Calculated properties

prereaction complex for the ligand exchange HfH(CH<sub>3</sub>O)<sub>3</sub>(g) + BH<sub>3</sub>(g) → HfH<sub>2</sub>(CH<sub>3</sub>O)<sub>2</sub>(g) + BH<sub>2</sub>OCH<sub>3</sub>(g), singlet state; ωB97X-D3(BJ); B-O distance (bond that the reaction forms) 3.50 Å; B-O Mayer bond order (bond that the reaction forms) 0.00
first intermediate in the aqueous cleavage of the B-O bond of BF2-OSi(OH)3 (a cluster model of borosilicate glass) by water (helped by NH3), 3 further explicit waters, etchant at 1 mol/L, associative path; at this point: adduct; B3LYP-D4/C-PCM; B-O distance (bond to the leaving group) 1.438 Å
third transition state in the aqueous cleavage of the B-O bond of B(OH)2-OPO(OH)2 (a cluster model of borophosphosilicate glass) by H3PO4, 3 further explicit waters, etchant at 1 mol/L, associative path; at this point: B-O breaks and H transfer; B3LYP-D4/C-PCM; B-O distance (bond to the leaving group) 1.995 Å; magnitude of the imaginary frequency 202 cm-1
intermediate in the aqueous cleavage of the B-O bond of B(OH)F-OSi(OH)3 (a cluster model of borosilicate glass) by H2PO4⁻, 3 further explicit waters, etchant at 1 mol/L, associative path; at this point: adduct; B3LYP-D4/C-PCM; B-O distance (bond to the leaving group) 1.442 Å